PET-OMAD-S+D3(BJ) (machine-learned potential) gives a (010) slab of As1 In3 P1 Sb1 (Imm2, no. 44) (8.9 Å slab) a surface energy of 0.7 J/m². GGA-PBEsol gives a Cl_O center (site 3 of 5) in titanium dioxide (TiO2) (C2, no. 5) (site fraction 1/16) a lattice constant a of 8.544 Å, a lattice constant b of 13.43 Å, a lattice constant c of 5.549 Å, a mean distance from the doped site to its 2 nearest neighbours of 2.361 Å and a change in volume per atom of -1.998 %. GGA-PBE predicts that Ni1 Ru1 Si2 (Pmn21, no. 31) (remark: without LO-TO splitting) has a highest zone-center phonon frequency of 496 cm⁻¹. GGA-PBEsol gives a Cu_Pt center in platinum(II) oxide (PtO) (P42/mmc, no. 131) (site fraction 1/16) (remark: doubtful: it includes the strain energy of another functional's geometry) a substitution energy of -1.4 eV. DFT-LDA predicts that a (001) slab of diiron arsenide (Fe2As) (P4/nmm, no. 129) (5.8 Å slab) has a net magnetic moment of 1.2 μB per atom. GGA-PBE predicts that Ge3 Pd3 Pt1 Si1 (Imm2, no. 44) has a volume of 16 Å³ per atom. BLYP gives a nanosheet of Se1 Te1 Zr1 (P3m1, no. 156) (4-layer) a density of states within about 0.2 eV of the Fermi level of 0.242 states/eV per atom. GGA-PBEsol gives a V_Ba^{0} center in tetragonal BaNi2P4 (28 atoms per supercell, pure elements as reference) a formation energy of 3.9 eV. GGA-PBE gives a (110) slab of Hf1 Ru2 Sc1 (P4/mmm, no. 123) (6.8 Å slab) a mean distance to the nearest neighbour of 2.739 Å, a distance between the film's outermost nuclei of 4.630 Å and a shortest distance between two atoms of 2.700 Å. GGA-PBE predicts that a V_Ta^{0} center in N3 Nb2 Ta1 (P-6m2, no. 187) (24-site supercell) has a density of states within about 0.4 eV of the Fermi level of 0.282 states/eV per atom. DFT-LDA gives a V_Pd^{0} center in C15 SrPd2 (24-site supercell) a density of states within about 0.4 eV of the Fermi level of 0.459 states/eV per atom. DFT-LDA predicts that RuCo2 (C2/m) has a density of states within about 0.2 eV of the Fermi level of 1.214 states/eV per atom, a spin polarisation near the Fermi level of -3.34 % and a largest spin moment on one atom of 1.389 μB. PBE+D3(BJ) gives a Li_i^{0} center in Ga2 In2 S1 Se3 (P3m1, no. 156) (32 atoms per supercell, pure elements as reference) (remark: doubtful) a formation energy of -0.7 eV. DFT-LDA predicts that a (11-20) slab of Ge1 Si5 (P3m1, no. 156) (film thickness: 5.8 Å, termination: H) has an ionization potential of 4.7 eV. DFT-LDA predicts that Li1 N6 Na1 Si4 (Cm, no. 8) (remark: doubtful: it includes the strain energy of another functional's geometry) has a formation energy of -1.5 eV per atom. LAK gives Ga substituting for Ge (3-fold site) in Cr3Ge2 (P-6m2) (1 in 12) a density of states within about 0.4 eV of the Fermi level of 0.649 states/eV per atom. MACE-MPA-0 (machine-learned potential) predicts that NaLiNb2O6 (R3) has a volume of 12 Å³ per atom. PBE+D4 gives a (11-20) slab of Al1 Si2 Sr1 Zn1 (P3m1, no. 156) (8.3 Å slab) a work function of 4.0 eV. PET-OMAD-S (machine-learned potential) predicts that a Cd_Li center in Li1 Sc1 Sn1 (F-43m, no. 216) (site fraction 1/8) has a substitution energy of 0.2 eV. RPBE predicts that a (11-20) slab of ordered ZnS0.75Te0.25 (P3m1, no. 156) (3.9 Å slab) (remark: doubtful: it includes the strain energy of another functional's geometry) has a surface energy of 0.2 J/m². HSE gives a V_Sn^{0} center in ordered Sn0.5Ge0.5O (P4/nmm, no. 129) (32-site supercell) a theoretical widest gap near the Fermi level of 1.599 eV and a theoretical gap between filled and empty levels of 0.000 eV. GGA-PBEsol gives ordered Ta0.6Nb0.4C (Cm, no. 8) a formation energy of -0.2 eV per atom. GGA-PBEsol predicts that N substituting for Si in MgB2Si2 (Pnnm) (25% N) has a lattice constant a of 5.331 Å, a lattice constant b of 7.411 Å, a lattice constant c of 3.075 Å, a mean distance from the doped site to its 3 nearest neighbours of 1.635 Å and a change in volume per atom of -10.56 %. MS2 predicts that Ir1 O4 Ti1 (P-421m, no. 113) has a density of states within about 0.4 eV of the Fermi level of 0.345 states/eV per atom.